DFT results

Sc2CuAgSe4 in Cm / LMBJ / m_h* (harmonic average over directions): 0.634 m0
MnCu2Ga in Fm-3m / RPA@PBEsol (remark: doubtful: it includes the strain energy of another functional's geometry) / formation enthalpy: -0.13 eV atom⁻¹